DFT results

crystal; symmetry; theory; V/N [A^3/atom]
Li3Zn5Ag6; Amm2; PET-OMAD-S (machine-learned potential); 14.8
Al3InAs2P2; Pmm2, orthorhombic; WC; 22.8